Computed values

Task: estimate the DFT-r2SCAN result for cubic platinum [Fm-3m] (tensile loading in the [100] direction, uniaxial stress state) (remark: a lower, probably false magnetic state was set aside; past the first instability in r2SCAN).
Answer: elastic strain energy per atom under a tensile strain of 7.5% 35.5 meV per atom, elastic strain energy per atom under a tensile strain of 10% 62.3 meV per atom, elastic strain energy per atom under a tensile strain of 12.5% 96.7 meV per atom, elastic strain energy per atom under a tensile strain of 15% 138.8 meV per atom, elastic strain energy per atom under a tensile strain of 17.5% 187.6 meV per atom and elastic strain energy per atom under a tensile strain of 20% 241.4 meV per atom

Q: What does r2SCAN-D4//ωB97X-D3(BJ) give for the gas-phase abstraction Pt(CH3)2(cod) + Br → Pt(cyclo[CH2CH2CHCHCH2CHCHCH])(CH3)2 + HBr (cod: 1,5-cyclooctadiene) (remark: the same calculation in ωB97M-V missed its lab check on activation energies; the saddle lies below the separated products)?
A: The enthalpy barrier at 298 K with respect to the free reactants on the doublet potential energy surface is -42.8 kJ mol⁻¹.

Q: What does HSE06 on r2SCAN geometries give for As-site O at the As core of the 90° Lomer dislocation in cubic gallium(III) arsenide [F-43m] (Burgers vector 1/2⟨110⟩, line along ⟨110⟩, glide plane (001), core structure: 5/7 ring, one defect per 16.0 Å of line) (remark: the same calculation in r2SCAN missed its lab check in Si; includes the potential of a charged line, which depends on the cell; the crystal between the cell's cores is strongly sheared)?
A: The E_b to the dislocation (q = +1, E_b > 0 attractive) is 1.42 eV and the E_b to the dislocation (q = -1, E_b > 0 attractive) is 2.05 eV.

Q: What does LAK on r2SCAN geometries give for an O atom (bonded to 1 In, 1 Ga and 1 Zn; 3.96 Å from the defect) at interstitial H (charge +1; as a hydroxyl; nearest metals Zn at 2.3 Å, Ga at 2.4 Å, In at 2.6 Å, Ga at 3.0 Å and In at 3.0 Å) in a-InGaZnO (In:Ga:Zn = 3:2:1) (remark: such values missed their lab check; a learned potential made the glass; the sign means little, as η is near 1)?
A: The nuclear quadrupole coupling constant C_Q of ¹⁷O is -3.66 MHz.

Task: estimate the transition-state theory with Eckart tunneling on ωB97M-V//ωB97X-D3(BJ) result for the gas-phase oxidative addition RhCp(CO) + HF → RhHCpF(CO) (remark: this method missed its lab check on rates; may be far slower at low pressure).
Answer: log₁₀[k_∞(100 °C)/(cm³ molec⁻¹ s⁻¹)] -15.0, log₁₀[k_∞(200 °C)/(cm³ molec⁻¹ s⁻¹)] -14.6, log₁₀[k_∞(300 °C)/(cm³ molec⁻¹ s⁻¹)] -14.4 and log₁₀[k_∞(400 °C)/(cm³ molec⁻¹ s⁻¹)] -14.2

Q: What does r2SCAN with a full core hole give for an O atom (of a hydroxyl; neighbours In at 2.22 Å (which has 6 O), In at 2.26 Å (6 O), Zn at 2.29 Å (5 O); H at 0.973 Å; 0.97 Å from the defect) at interstitial H (charge +1; as a hydroxyl; nearest metals Zn at 2.3 Å, Zn at 2.5 Å, In at 2.7 Å, In at 2.7 Å and In at 2.7 Å) in indium zinc oxide (amorphous, 1 In per 2 Zn) (1 eV smearing, energy calibration from the experimental ZnO peak position) (remark: such values missed their lab check; a learned potential made the glass)?
A: The O K-edge XANES onset energy at σ = 0.25 Mb is 533.13 eV, the absorption-weighted mean photon energy ⟨E⟩ at the O K edge from 528 to 548 eV is 539.25 eV, the oxygen K-edge absorption peak energy (1st of 3 peaks) is 535.5 eV, the hν at the 2nd of 3 O K-edge absorption maxima is 539.1 eV and the O K-edge XAS peak energy E_peak (3rd of 3) is 544.4 eV.

Task: estimate the TASK on r2SCAN+rVV10 geometries result for the Ru(0001)/ZrO2(100)/Ru(0001) heterostructure in short circuit with ZrO2 in the P42/nmc phase (8 cation planes thick, clamped to the polar phase's lattice, pseudocubic indices, fourfold axis in the plane along the polar phase's long axis, hcp Ru strained to fit the film, abrupt single-domain model) (remark: not checked against measurements; the electrode is strained by up to 5.5%; the film's middle turned polar).
Answer: magnitude of the normal component of the electric field within the film 1.5 MV/cm

Task: estimate the HSE06 ΔSCF on r2SCAN+rVV10 geometries result for an O atom (in C2H5O; bonded to C, and to Zr of the surface; accepting an H bond from O) of reacted EtOH (split into C2H5O (on Zr) and H (on O)) on bare (001) surface of monoclinic ZrO2 (adsorbate coverage of 0.93 per nm²) (remark: its lab check passed, but had no case like this; the surface is metastable, as it has a lower form; other products may be lower).
Answer: BE(O 1s) relative to E_vac of the surface prior to adsorption (single-line experimental calibration) 536.54 eV and oxygen 1s core-electron binding energy shift (ΔCEBE) from the same level in the substrate 0.86 eV